According to WC, the (110) face of AuCu2 (I4/mmm) (4.3 Å slab) has a work function φ of 5.21 eV. According to LDA, the (110) face of Ti2TaIr (P4/mmm) (8.7 Å slab) has a work function φ of 4.42 eV. At the PBEsol level, the (110) surface of Ni3Cu (P4/mmm) (8.7 Å film) shows a work function φ of 5.01 eV. According to PBEsol, the (010) face of Ag2H2F5 (Immm) (7.2 Å slab) has a work function φ of 7.02 eV.